First-principles data

The (001) face of strontium selenate (SrSeO4) [I4_1/a, #88] (9.1 Å film) was studied in HLE17, where its electron affinity (EA) equals 4.55 eV. The (010) surface of Ag3BrI2 [Imm2] (13.5 Å film) was studied in HSEsol, where its electron affinity (EA) equals 4.12 eV.